DFT results

Calculations on BCT-ZnO (at 4.5 GPa) with SevenNet-l3i5 (machine-learned potential) yield a lowest optical phonon at the zone centre (negative if imaginary) of 34.29 cm⁻¹. With PBE+D3(BJ), we obtain for cubic CsSnBr₃ (Pm3̄m) a lowest optical phonon at the zone centre (negative if imaginary) of 16.67 cm⁻¹.